First-principles data

r2SCAN on HSE06 geometries run on zinc blende BN, Mg_{B}-Mg_{B} pair, charge -1, spin 1/2, about C2v symmetry, nucleus: N with 2 B at 1.46 Å and 2 Mg at 1.86 Å, with the most spin (remark: the sign means little, as η is near 1) finished: quadrupole coupling eQVzz/h of ¹⁴N = -3.11 MHz